At the HSE06 level, F_O in low-density a-InGaZnO4 (4.75 g/cm³) (at an O site originally bonded to Ga at 1.84 Å, Ga at 2.02 Å, In at 2.25 Å, Zn at 2.35 Å) (remark: a learned potential made the glass; not checked against measurements; one site in one model; includes a lasting rearrangement of the glass) shows a charge-state transition level (+/−) under the CBM of -0.44 eV.